Simulation summary

compound & symmetry & system & method & remark & result \\
\hline
the reaction Ir(cyclo[CCH2CH2CHCHCH2CH2CH])(MeCp)* → Ir(MeCp)* + cyclo[CCH2CH2CHCHCH2CH2CH]* on Ir(211) & - & - & RPBE//rev-vdW-DF2 & - & E$_{a}$ from the adsorbed reactant 0.04 eV \\
layered hexagonal (held flat) Al0.83Sc0.17N with La on 4.17% of the cation sites & - & stress-free, one quasi-random Al38Sc8La2N48 cell & r2SCAN+rVV10 & not checked against measurements & energy relative to the wurtzite phase 205.6 meV per formula unit \\
Pt & Fm-3m & in shear on (110) along [001], other stresses relaxed & DFT-r2SCAN & a lower, probably false magnetic state was set aside; sensitive to the electronic smearing; past the first instability in r2SCAN & shear stress based on instantaneous area at a shear strain γ of 7% 3.38 GPa; shear stress based on instantaneous area at a shear strain γ of 10.5% 4.49 GPa; shear stress based on instantaneous area at a shear strain γ of 12.2% 4.88 GPa; shear stress based on instantaneous area at a shear strain γ of 13.1% 5.01 GPa; shear stress based on instantaneous area at a shear strain γ of 14% 5.06 GPa; shear stress based on instantaneous area at a shear strain γ of 15.8% 4.93 GPa \\
Y$_{4}$Rh$_{9}$Si$_{5}$ & #166 & r2SCAN structure & PBEsol + Boltzmann transport with a constant mean free path & the same calculation in r2SCAN missed its lab check; so anisotropic that a polycrystal's value can lie far from the mean & n$_{H}$(295 K) from the magnitude of the mean Hall coefficient 1.16 ×10²² cm⁻³; Hall mobility per nm of mean free path at 295 K 2.76 cm²/(V s) \\
aqueous [Mn(HO$_{2}$)$_{2}$(H$_{2}$O$_{2}$)(OH)(H$_{2}$O)$_{2}$] complex & - & octahedral, quintet, ligand bound by 2 O and 1 OH, protonated at O ×3 and coordinated O; ligand, in any protonation state: peroxide & ωB97M-V/SMD//B3LYP-D4 with no outer waters & - & lowest Wiberg bond order from Mn to the ligand's O 0.47; highest Wiberg bond order from Mn to the ligand's O 0.51; Wiberg bond order from Mn to the ligand's OH 0.08; Wiberg index for the manganese–hydroxide bond 0.51; smallest Wiberg bond order among the Mn–OH2 bonds 0.15; largest Mn–O(water) Wiberg bond index 0.25 \\
amorphous InGaZnO4 (cooled at 3 K/ps) & - & Zn atom (bonded to 4 O; 3.82 Å from the defect) (the higher in coupling of 2 such) at an O vacancy holding two H (charge 0; as two H on metals; the missing O was bonded to 2 In, 1 Ga and 1 Zn; nearest metals Ga at 1.7 Å, Zn at 2.0 Å, In at 2.2 Å, In at 2.6 Å and Zn at 3.3 Å) & LAK on r2SCAN geometries & such values missed their lab check; a learned potential made the glass & electric quadrupole interaction constant C_Q(⁶⁷Zn) 27.1 MHz \\
gas-phase reaction Sc(MeCp)3 + H2O → Sc(MeCp)2(OH) + MeCpH & - & - & PBE0-D3(BJ) & not checked against measurements & ΔrH(298 K) -38.5 kJ mol⁻¹; reaction entropy at 298 K and 1 bar 53 J/(mol K) \\
isolated neutral Se–La diatomic system & - & lowest electronic state found, relative to the separate atoms & scalar-relativistic ωB97M-V & not checked against measurements & pair potential V(r) at r = 2.2 Å -4.063 eV \\
Si-terminated NiSi$_{2}$(111) with one Ni atom 3.8 Å below the surface replaced by Pt & - & - & rev-vdW-DF2 & - & Pt height above the topmost atoms of the clean surface -3.75 Å; Pt offset from the lattice site 0.06 Å; nearest-neighbor Pt–Si distance 2.46 Å; Bader effective charge of Pt -1.99 e; maximal displacement magnitude among host atoms 0.20 Å \\
W(110) (clean surface) & - & reaction Hf(MeCp)2Me(OMe) → C14H19HfO* + H* (by C-H scission; Hf(MeCp)2Me(OMe) = methoxo(methyl)bis(methylcyclopentadienyl)hafnium) at a full inhibitor layer of ethanol (bound by EtOH → C2H5O* + ½ H2; 6.7 per nm²), 1.48 nm² cell & rev-vdW-DF2//r2SCAN+rVV10 & not checked against measurements; a product has no bond to the surface, and might desorb; the inhibitors move aside, over an unknown barrier & E(adsorbed products) − E(separated reactants) 0.86 eV \\
non-crystalline In–Ga–Zn oxide with [In]:[Ga]:[Zn] = 1:3:2 & - & Ga atom (bonded to 4 O; 3.59 Å from the defect) at an O vacancy holding two H (charge +2; as one H on metal and a hydroxyl; the missing O was bonded to 2 In, 1 Ga and 1 Zn; nearest metals Ga at 1.7 Å, In at 2.2 Å, Zn at 2.6 Å, In at 2.7 Å and Ga at 3.7 Å) & DFT-r2SCAN & not checked against measurements; a learned potential made the glass; without the cell's charged background, about 0.2 eV higher per unit of positive charge; with the core hole its sign may differ & initial-state gallium 1s core-electron binding energy minus its mean value in the film without defects 0.32 eV; change in the atom's initial-state Ga 1s binding energy on introducing the defect 0.15 eV \\
reaction MoHF$_{4}$(g) + e⁻ → MoHF$_{3}$⁺(g) + F⁻(g) + e⁻ & - & - & r2SCAN-D4//ωB97X-D3(BJ) & not checked against measurements & thermochemical threshold E$_{th}$(0 K) 10.15 eV \\
amorphous Si3N4 with 4.3 NH2 and 4.3 NH per nm² & - & etch step (*N)SiF3 + HF(g) + NH3(g) → *NH + NH3(g) + SiF4(g) (HF breaking the last Si-N back bond, with NH3 as the proton's relay; once the site has reacted with 2 HF; the site also has a dative bond to *NH2), at the Si that starts bonded to F at 1.61, F at 1.61, F at 1.63, N at 1.73 and N at 2.15 Å, whose 1.73 Å bond breaks, 1.16 nm² cell & HSE06-D3(BJ)//r2SCAN+rVV10 & not checked against measurements; its edge-sharing tetrahedra may be unusually reactive; one patch of a glass that a learned potential made; one site of one small amorphous model; the surface is metastable, as it has a lower form & energy of the separated products relative to the separated reactants -0.39 eV \\
gas-phase dissociation SbH2(SiMe3)⁺ → SbH2 + SiMe3⁺ & - & - & ωB97M-V//ωB97X-D3(BJ) & not checked against measurements & dissociation energy D_0 0.88 eV \\
gas-phase DEA pathway from WF$_{5}$(SH) to the fragment anion SH⁻ and its neutral counterpart WF$_{5}$ & - & - & B2GP-PLYP-D3(BJ)//ωB97X-D3(BJ) & not checked against measurements & thermochemical threshold E$_{th}$(0 K) 0.27 eV \\
intermediate of the gas-phase silylation Ir(C2H4)2Cp + SiH4 → Ir(C2H4)2(SiH3) + CpH & - & singlet, whose only reacting bonds are the old Ir-C and the new Ir-Si & ωB97X-D3(BJ) & - & Ir–C distance (bond broken in the reaction) 2.20 Å; Mayer bond order (MBO) of the Ir–C bond cleaved during the reaction 1.20; H–Si distance (bond broken in the reaction) 2.35 Å; Mayer bond order (MBO) of the H–Si bond cleaved during the reaction 0.13; Ir-Si bond distance (bond that forms during the reaction) 2.33 Å; Mayer bond order (MBO) of the Ir–Si bond created during the reaction 0.97 \\
gallium nitride & #186 & Sn_Ga at the inversion domain boundary with the IDB* structure on the (10-10) plane, charge +1 & PBEsol on r2SCAN geometries & not checked against measurements & ΔE$_{seg}$ (site adjacent to the fault plane, nearest position, negative = segregation favored) 0.063 eV; E$_{seg}$ at the most stable site near the fault, negative for binding -0.012 eV \\
a free-standing (-201) film of 6 cation layers cut from β (C2/m) Ga2O3 & - & indexed on a 12.2 × 3.0 × 5.8 Å cell, 2×1 cell, with 2 NH3 taken up on each face per 45 Å² cell & r2SCAN+rVV10 & not checked against measurements & average M–NH$_{2}$ bond length for surface NH$_{2}$ coordinated to 1 cation 1.92 Å; average Bader charge of surface NH$_{2}$ bonded to 1 cation -0.58 e; average M–NH$_{3}$ bond length for surface NH$_{3}$ coordinated to 1 cation 2.04 Å; average Bader charge of surface NH$_{3}$ bonded to 1 cation 0.09 e; mean d(M–O_3c) at the surface 1.90 Å; average Bader charge of surface O_3c -1.30 e \\
CH$_{3}$C(ads) on HfN(100) with Hf/N termination & - & - & RPBE//rev-vdW-DF2 & the same calculation in rev-vdW-DF2 missed its lab check; the program warned about an electronic state & energy of formation from CH$_{4}$(g) and H$_{2}$(g) 3.47 eV \\
rock-salt magnesium oxide & - & Vac$_{O}$–Vac$_{O}$ pair, in its lowest form at each charge & DD-r2SCAN & not checked against measurements & defect relaxation volume for q = 0 4.0 Å3; lower bound over defect orientations of the formation energy change per unit tensile biaxial strain in the (001) plane, defect charge 0 -65 meV/%; upper bound over defect orientations of the formation energy change per unit tensile biaxial strain in the (001) plane, defect charge 0 -60 meV/%; lowest slope of formation energy vs. tensile strain among defect orientations, uniaxial stress along [110], charge 0 -30 meV/%; strain derivative of the defect formation energy for uniaxial stress along [110] (tensile strain positive), charge state 0, maximum over defect orientations -28 meV/% \\
α-cristobalite SiO2(101) with 4.9 single silanols per nm² & - & etch step (*O)2SiF2 + H2O(g) + H2O(g) → (*O)SiF2(OH) + *OH + H2O(g) (H2O breaking the Si-O back bond, with a second H2O as the proton's relay; once the site has reacted with 1 HF), 1.63 nm² cell & HSE06-D3(BJ)//r2SCAN+rVV10 with a CCSD(T) cluster correction & not checked against measurements & total adsorption energy of the two co-adsorbed reactants (negative for exothermic adsorption) -1.33 eV; energy of the separated products relative to the separated reactants -0.12 eV; relative energy of the adsorbed product state (separated reactants = 0) -0.67 eV; desorption energy E$_{des}$ of the volatile product 0.54 eV \\
(2,4-dimethylpentadienyl)(ethylcyclopentadienyl)ruthenium adsorbed on bare RuO2(110) & - & coverage 0.85 per nm², intact & r2SCAN+rVV10 & the slab's magnetism is unchecked; the slab's magnetism is probably much exaggerated & Bader net charge on the adsorbed molecule or its fragments 0.46 e; ΔΦ$_{ads}$ -2.12 eV; absolute Hirshfeld spin moment of the adsorbate 0.01 μB \\
process RuH$_{2}$F$_{2}$(g) + e⁻ → RuHF$_{2}$(g) + H⁺(g) + 2e⁻ & - & - & ωB97M-V//ωB97X-D3(BJ) & not checked against measurements & thermochemical threshold E$_{th}$(0 K) 15.82 eV \\
diamond-cubic Ge & Fd-3m & Fe on Ge's site, net spin 5 μB at charge -1 and 4 μB at charge -2 & HISS & such values missed their lab check & luminescence band width at 0 K for capture of an electron by the defect with charge -1 0.06 eV; photoluminescence linewidth at 0 K for recombination of a valence-band hole with the defect in charge state -2 0.06 eV \\
Ga–N hydrolysis (cluster: Ga(OH)$_{2}$(H$_{2}$O)-NH$_{2}$, model for: GaN, reagent and solvent: water) & - & 3 further explicit waters, in pure water, hydrolysis & LC-ωPBE-D3(BJ)/SMD//B3LYP-D4 & this method missed its lab check; the metal has fewer neighbors than in many solids, so may react far more easily than its film; the metal may hold too few waters; ωB97M-V's barriers on metals are below measured ones & maximum Gibbs energy rise from the reactants or any minimum to a later transition state at 25 °C 54.0 kJ mol⁻¹; log10 k (Eyring, per bond, k in s⁻¹, 25 °C, pure water) 3.3 \\
vacuum-separated ZrO$_{2}$ (001) slab containing 8 cation planes and constructed from the tetragonal structure (space group P42/nmc) & - & indexed on a 3.6 × 3.6 × 5.2 Å cell, bare & LDA on r2SCAN+rVV10 geometries & not checked against measurements & γ$_{surf}$ (mean of both faces) 1.66 J m⁻²; energy measured from that of the bulk P21/c monoclinic structure 390.3 meV per cation; parent-crystal ΔE vs. bulk monoclinic (P21/c) 54.7 meV per cation; absolute difference in E$_{vac}$ between the top and bottom surfaces 0.00 eV \\
coincidence interface of NiAl(110) with Si-terminated 3C-SiC(111) & - & matched at 10:14 surface cells, rotated by 10.9°, SiC strained by 1.4% and -0.6% & RPBE & the same calculation in r2SCAN missed its lab check; an idealized interface; its electronic or magnetic state is unsure & work of adhesion 2.63 J m⁻²; work of separation for cleavage at the interface, each surface retaining its interfacial atoms 2.63 J m⁻² \\
gas-phase bond fission of TiOCl$_{2}$ yielding TiCl$_{2}$ + O & - & - & B2GP-PLYP-D3(BJ)//ωB97X-D3(BJ) & not checked against measurements & BDE at 0 K 6.83 eV \\
reaction InCl$_{3}$(g) + SiH$_{2}$Cl$_{2}$(g) → In(SiHCl$_{2}$)Cl$_{2}$(g) + HCl(g) & - & - & PBE0-D3(BJ)//ωB97X-D3(BJ) & not checked against measurements & activation enthalpy ΔH‡ at 298 K for the singlet pathway from isolated reactants 130.0 kJ mol⁻¹ \\
H/Si(001)-(2×1) & - & reaction H* + H* → H2(g) (recombinative desorption) at neighbouring atoms of two dimers in one row (Si-H and Si-H), 2.36 nm² cell & transition-state theory on RPBE//r2SCAN+rVV10 & r2SCAN+rVV10 missed its lab check on barriers & decadic logarithm of the kinetic constant for passing over the barrier, k in s⁻¹, at 400 °C -1.6; decadic logarithm of the kinetic constant for passing over the barrier, k in s⁻¹, at 600 °C 2.0; decadic logarithm of the kinetic constant for passing over the barrier, k in s⁻¹, at 800 °C 4.3; decadic logarithm of the kinetic constant for passing over the barrier, k in s⁻¹, at 1000 °C 5.9 \\
gaseous GaMe(OH) & - & name: hydroxo(methyl)gallium & ωB97M-V//ωB97X-D3(BJ) & - & Ga 4s AO contribution to the ionized MO (vertical ionization) 32 %; Ga 4p AO contribution to the ionized MO (vertical ionization) 28 %; C 2p AO contribution to the ionized MO (vertical ionization) 16 %; O 2p AO contribution to the ionized MO (vertical ionization) 11 %; portion of the vertically ionised orbital falling outside the shells occupied in the free atoms 8 %; rms radius of the hole orbital for vertical ionization 1.8 Å \\
gas-phase reaction SnMe3(CH2Ph) → SnMe3 + CH2Ph & - & - & CCSD(T)//PBE0-D3(BJ) & - & bond dissociation enthalpy, ΔH_298 250.7 kJ mol⁻¹ \\